DFT results

* triclinic Nb3O24Y11 (space group No. 1): r²SCAN nearest-neighbour bond length d(Nb–O) 1.91 angstrom, nearest-neighbour bond length d(Y–O) 2.16 angstrom
* PdSbSe (space group P213): r²SCAN nearest-neighbour bond length d(Sb–Se) 2.65 angstrom, nearest-neighbour bond length d(Pd–Se) 2.66 angstrom
* rhombohedral Lu6O12W (space group No. 148): r²SCAN nearest-neighbour bond length d(W–O) 1.93 angstrom, nearest-neighbour bond length d(Lu–O) 2.14 angstrom
* dwornikite (NiSO4·H2O): r2SCAN+U nearest-neighbour bond length d(H–O) 0.99 angstrom, nearest-neighbour bond length d(S–O) 1.47 angstrom, nearest-neighbour bond length d(Ni–O) 2.04 angstrom
* monoclinic InS4Sb (space group No. 10): r2SCAN+rVV10 nearest-neighbour bond length d(Sb–S) 2.50 angstrom, nearest-neighbour bond length d(In–S) 2.61 angstrom
* Y2GeNbN5 (space group Cmc21): r²SCAN nearest-neighbour bond length d(Ge–N) 1.85 angstrom, nearest-neighbour bond length d(Nb–N) 1.97 angstrom, nearest-neighbour bond length d(Y–N) 2.38 angstrom
* tetragonal Cu2O2SSeY2 (space group No. 99): r²SCAN nearest-neighbour bond length d(Y–O) 2.23 angstrom, nearest-neighbour bond length d(Cu–S) 2.36 angstrom, nearest-neighbour bond length d(Cu–Se) 2.54 angstrom
* monoclinic AgBaF6Ni (space group No. 5): r2SCAN+U nearest-neighbour bond length d(Ni–F) 1.96 angstrom, nearest-neighbour bond length d(Ag–F) 2.12 angstrom, nearest-neighbour bond length d(Ba–F) 2.56 angstrom
* Sr6BiAl(BO3)6 (space group R-3): r²SCAN nearest-neighbour bond length d(B–O) 1.36 angstrom, nearest-neighbour bond length d(Al–O) 1.92 angstrom, nearest-neighbour bond length d(Bi–O) 2.36 angstrom, nearest-neighbour bond length d(Sr–O) 2.50 angstrom
* orthorhombic CuKS4Tb2 (space group No. 63): r²SCAN nearest-neighbour bond length d(Cu–S) 2.32 angstrom, nearest-neighbour bond length d(Tb–S) 2.71 angstrom, nearest-neighbour bond length d(K–S) 3.12 angstrom
* NaSmGeO4 (space group Pnma): r²SCAN nearest-neighbour bond length d(Ge–O) 1.73 angstrom, nearest-neighbour bond length d(Sm–O) 2.28 angstrom, nearest-neighbour bond length d(Na–O) 2.40 angstrom
* tetragonal Al2CuO4 (space group No. 141): r²SCAN nearest-neighbour bond length d(Al–O) 1.90 angstrom, nearest-neighbour bond length d(Cu–O) 1.95 angstrom
* junitoite (CaZn2Si2O7·H2O): r²SCAN nearest-neighbour bond length d(H–O) 0.98 angstrom, nearest-neighbour bond length d(Si–O) 1.61 angstrom, nearest-neighbour bond length d(Zn–O) 1.94 angstrom, nearest-neighbour bond length d(Ca–O) 2.29 angstrom
* monoclinic As3Ga2In (space group No. 9): r2SCAN+rVV10 nearest-neighbour bond length d(Ga–As) 2.44 angstrom, nearest-neighbour bond length d(In–As) 2.60 angstrom
* rhombohedral Br2Ni (space group No. 166): r2SCAN+U+rVV10 nearest-neighbour bond length d(Ni–Br) 2.55 angstrom
* laurionite-type BrHOPb: r²SCAN nearest-neighbour bond length d(O–H) 0.97 angstrom, nearest-neighbour bond length d(Pb–O) 2.39 angstrom, nearest-neighbour bond length d(H–Br) 2.82 angstrom
* HgBeTe2 (space group I-42d): r2SCAN+rVV10 nearest-neighbour bond length d(Be–Te) 2.45 angstrom, nearest-neighbour bond length d(Hg–Te) 2.82 angstrom
* monoclinic As2O8SrV (space group No. 12): r2SCAN+U nearest-neighbour bond length d(As–O) 1.65 angstrom, nearest-neighbour bond length d(V–O) 1.85 angstrom, nearest-neighbour bond length d(Sr–O) 2.56 angstrom
* monoclinic LiO5SiTa (space group No. 15): r²SCAN nearest-neighbour bond length d(Si–O) 1.63 angstrom, nearest-neighbour bond length d(Li–O) 1.91 angstrom, nearest-neighbour bond length d(Ta–O) 1.95 angstrom
* CrTaO4 (space group I41md): r2SCAN+U nearest-neighbour bond length d(Ta–O) 1.92 angstrom, nearest-neighbour bond length d(Cr–O) 1.98 angstrom
* scheelite-type AgO4Tc: r²SCAN nearest-neighbour bond length d(Tc–O) 1.73 angstrom, nearest-neighbour bond length d(Ag–O) 2.50 angstrom
* rhombohedral C2HfZr (space group No. 166): r²SCAN nearest-neighbour bond length d(Hf–C) 2.33 angstrom, nearest-neighbour bond length d(Zr–C) 2.35 angstrom
* PrBi2O4Cl (space group P4/mmm): r²SCAN nearest-neighbour bond length d(Bi–O) 2.24 angstrom, nearest-neighbour bond length d(Pr–O) 2.47 angstrom, nearest-neighbour bond length d(Bi–Cl) 3.42 angstrom
* rhombohedral O2RbYb (space group No. 166): r²SCAN nearest-neighbour bond length d(Yb–O) 2.27 angstrom, nearest-neighbour bond length d(Rb–O) 2.89 angstrom